[PET-OMat-S (machine-learned potential)] TaIr2Al3 (space group P4/mmm): bulk elastic modulus = 196 GPa
[r2SCAN meta-GGA] NiIr5 (space group Cmmm): calculated bandgap = 0.00 eV
[HSE06+D3(BJ)] C30H16N9 (space group P-1), at 2 GPa (remark: doubtful: the run may have ended in a false, metastable or unconverged electronic or spin state): maximum spin magnetic moment on a single atom = 0.059 μ_B
[DFT-LDA] GeSi9C2 (space group P3m1), same cell size and shape as SnSi9C2: average DOS within approximately ±0.4 eV of the Fermi level = 0.126 states/eV per atom